DFT results

* θ-CuAl2(001), Al-terminated: cyclo[CH2CH2CH2CH2CH2CH2CH2CH2]* → cyclo[CH2CH2CH2CH2CH2CH2CH2CH]* + H*: RPBE//rev-vdW-DF2 (remark: not checked against measurements) reaction energy for separately adsorbed reactants and products 0.50 eV
* cyclo[CH(SiCl)CHCHCHCH]* → Cp(ads) + SiCl* on the Si-terminated (111) surface of CoSi2: rev-vdW-DF2 (remark: not checked against measurements) reaction energy for separately adsorbed reactants and products 0.01 eV
* dehydrated surface of amorphous SiO2 bearing strained, exposed Si centers and 1.4 free OH groups per square nanometer, reaction [C6H6N]* + Ru(tmm)(CO)3 → [C6H6N]Ru(tmm)(CO)2* + CO (Ru(tmm)(CO)3 = tricarbonyl(trimethylenemethane)ruthenium) at a full inhibitor layer of aniline (bound by aniline → C6H6N* + H*; 1.4 per nm²), less one molecule per cell,, in-plane cell area 1.45 nm²: r²SCAN+rVV10 (remark: not checked against measurements; one patch of a glass that a learned potential made; the separated products may be too high; the slab has a lower form) ΔE_rxn (separated reactants → separated products) 1.49 eV
* H loss from cyclo[CCH2CH2CHCHCH2CH2CH]* to the surface, giving cyclo[CCCH2CH2CHCHCH2CH2]* + H*, on Ru(0001): RPBE//rev-vdW-DF2 (remark: not checked against measurements) reaction energy for separately adsorbed reactants and products -0.55 eV
* surface decomposition of SiCl2* to SiCl* + Cl* on the Si termination of tetragonal-phase MoSi2(112): r²SCAN+rVV10//rev-vdW-DF2 (remark: not checked against measurements; the surface itself rearranges) reaction energy for separately adsorbed reactants and products -0.31 eV
* reaction AlH(Me-amd)* → AlH* + Me-amd* on Al-terminated RuAl(100), Me-amd: N,N'-dimethylacetamidinate: RPBE//rev-vdW-DF2 (remark: this method puts whole depositions too far uphill) reaction energy for separately adsorbed reactants and products -0.37 eV
* the reaction CH2C(O)O* + O* → CHC(O)O* + OH* on Rh(211): rev-vdW-DF2 (remark: not checked against measurements) reaction energy for separately adsorbed reactants and products -0.07 eV
* Al(CH3)I2* → Al(CH3)I* + I* on Mo(111): rev-vdW-DF2 (remark: this method puts whole depositions too far uphill) reaction energy for separately adsorbed reactants and products -0.56 eV